First-principles data

At the DD-PBE0 on HSE06 geometries level, an oxygen divacancy (V$_{O}$–V$_{O}$) in A-type La$_2$O$_3$ (charge -2, spin 1, on the O site with 6 La at a mean 2.73 Å and the O site with 4 La at a mean 2.39 Å, about Cs symmetry, nucleus: La with 6 O at 2.35 to 2.77 Å, 3.74 Å from the atom with the most spin) (remark: hardly checked against measurements for such a metal; the orbital term is left out, and may be large; the isotropic part lacks core polarization) shows an isotropic ¹³⁹La hyperfine coupling a of 58.0 MHz and an axial ¹³⁹La hyperfine coupling b (A∥ = a + 2b) of 7.78 MHz.